* Ta₂CN (space group No. 156): r2SCAN meta-GGA density of states within about 0.4 eV of the Fermi level 0.495 states/eV per atom
* ordered Hf₀.₁₂₅Ti₀.₈₇₅Si (space group No. 69), neutral point defect V_Si (site 2 of 2), periodic cell with 32 atoms: SCAN density of states within about 0.4 eV of the Fermi level 0.609 states/eV per atom
* rocksalt aluminium arsenide (space group No. 225), point defect Cd_Al, substituted fraction x = 1/16: DFT-LDA density of states within about 0.4 eV of the Fermi level 0.407 states/eV per atom
* A7 elemental antimony: DFT (PBE) (remark: doubtful) density of states within about 0.4 eV of the Fermi level 0.180 states/eV per atom